Simulation summary

compound; symmetry; system; theory; result
Lu2InF7; Cmmm; -; HSE06; median optical excitation energy 11.39 eV
Ru4Pd2Ni2Si7Ge; Cm; -; HSE06; volume 13.4 Å3/atom
Ga2GeS; I-42d; (110) slab, 7.9 Å film; HSE06; calculated smallest valence-to-conduction band gap at the same k-point 1.770 eV
PdNi3In6; P3m1; V_In^{×} center (site 4 of 6), 30-atom cell; PBEsol; density of electronic states g(E) within roughly 0.4 eV on either side of the Fermi level 0.404 states/eV per atom